Computed values

## PtIr6 (#71)
SevenNet-l3i5 (machine-learned potential) results
bulk modulus: 331 GPa